First-principles data

crystal & symmetry & method & lattice constant a [Å] & b [Å] & c-axis length [Å] & volumetric mass density [g/cc] & mean NN distance [Å] & lattice parameter β (conventional cell) [degrees] \\
\hline
MnFeGe2 (manganese iron germanide) & P21, #4 & PBE & 4.709 & 4.713 & 4.714 & 8.127 & 2.389 & 90.40 \\